DFT results

Task: estimate the PET-OMAD-S (machine-learned potential) result for TaW$_{6}$ in No. 139 (remark: without LO-TO splitting).
Answer: highest optical phonon frequency at Γ 202 cm^-1

Q: What does MACE-MPA-0+D3(BJ) (machine-learned potential) give for TiPtO$_{4}$ in No. 109 (remark: without LO-TO splitting)?
A: The highest optical phonon frequency at Γ is 721 cm^-1.

Q: What does r2SCAN give for Sn2SSe2Te in Imm2 (remark: without LO-TO splitting)?
A: The highest optical phonon frequency at Γ is 282 cm^-1.

Q: What does Stillinger-Weber (force field) give for CdHg4Se2Te3 in I-4m2 (remark: without LO-TO splitting)?
A: The highest optical phonon frequency at Γ is 204 cm^-1.

Q: What does PBEsol give for Co4PtNi in Pmm2 (remark: without LO-TO splitting)?
A: The highest optical phonon frequency at Γ is 272 cm^-1.

Q: What does MACE-MPA-0 (machine-learned potential) give for Ti$_{4}$CrN$_{5}$ in No. 139 (remark: not the ground state; without LO-TO splitting)?
A: The highest optical phonon frequency at Γ is 520 cm^-1.

Task: estimate the PET-OMAD-S+D3(BJ) (machine-learned potential) result for ScSbSe$_{3}$ in No. 160 (remark: without LO-TO splitting).
Answer: highest optical phonon frequency at Γ 272 cm^-1

Q: What does PBEsol give for Y$_{6}$Sb$_{5}$Se in No. 12 (remark: without LO-TO splitting)?
A: The highest optical phonon frequency at Γ is 186 cm^-1.

Task: estimate the MACE-MPA-0 (machine-learned potential) result for BaIn$_{2}$Ir$_{4}$Sn$_{4}$ in No. 121 (remark: without LO-TO splitting).
Answer: highest optical phonon frequency at Γ 210 cm^-1

Q: What does PET-OMAD-S (machine-learned potential) give for Pb$_{3}$Sn$_{2}$S$_{4}$Se in No. 107 (remark: without LO-TO splitting)?
A: The highest optical phonon frequency at Γ is 208 cm^-1.

Q: What does rev-vdW-DF2 give for Sn$_{2}$PtS$_{6}$ in No. 12 (remark: without LO-TO splitting)?
A: The highest optical phonon frequency at Γ is 333 cm^-1.

Q: What does EAM (force field) give for Fe$_{2}$Co$_{2}$Ni in No. 107 (remark: without LO-TO splitting)?
A: The highest optical phonon frequency at Γ is 289 cm^-1.

Task: estimate the PBEsol result for Co$_{2}$Pd$_{2}$Ni$_{3}$ in No. 44 (remark: without LO-TO splitting).
Answer: highest optical phonon frequency at Γ 261 cm^-1

Task: estimate the PBEsol result for Ca$_{2}$Pd$_{3}$ in No. 127 (remark: without LO-TO splitting).
Answer: highest optical phonon frequency at Γ 261 cm^-1

Task: estimate the PET-OMat-S (machine-learned potential) result for Zn3SSeTe in Imm2 (remark: without LO-TO splitting).
Answer: highest optical phonon frequency at Γ 266 cm^-1

Task: estimate the SevenNet-l3i5 (machine-learned potential) result for BaAl$_{2}$Ti$_{2}$O$_{8}$ in No. 147 (remark: without LO-TO splitting).
Answer: highest optical phonon frequency at Γ 966 cm^-1

Task: estimate the LDA result for AsSeCl in No. 186 (remark: without LO-TO splitting).
Answer: highest optical phonon frequency at Γ 294 cm^-1

Task: estimate the MACE-MPA-0 (machine-learned potential) result for TiNb$_{10}$ in No. 12 (remark: without LO-TO splitting).
Answer: highest optical phonon frequency at Γ 210 cm^-1

Task: estimate the PBEsol result for TlCdAsBr$_{6}$ in No. 149 (remark: without LO-TO splitting).
Answer: highest optical phonon frequency at Γ 191 cm^-1

Q: What does PET-OMAD-S+D3(BJ) (machine-learned potential) give for BaCuAs in No. 198 (remark: without LO-TO splitting)?
A: The highest optical phonon frequency at Γ is 239 cm^-1.

Task: estimate the PET-MAD-S 1.6 (machine-learned potential) result for LaPtInGa$_{2}$ in No. 129 (remark: without LO-TO splitting).
Answer: highest optical phonon frequency at Γ 215 cm^-1

Task: estimate the SevenNet-0+D3(BJ) (machine-learned potential) result for In$_{2}$GaAlSe$_{6}$ in No. 15 (remark: without LO-TO splitting).
Answer: highest optical phonon frequency at Γ 371 cm^-1

Task: estimate the PET-OMat-S (machine-learned potential) result for Co$_{2}$Pd$_{2}$Ni in No. 160 (remark: without LO-TO splitting).
Answer: highest optical phonon frequency at Γ 271 cm^-1

Task: estimate the PET-MAD-S 1.6 (machine-learned potential) result for TiBi$_{4}$ in No. 15 (remark: without LO-TO splitting).
Answer: highest optical phonon frequency at Γ 239 cm^-1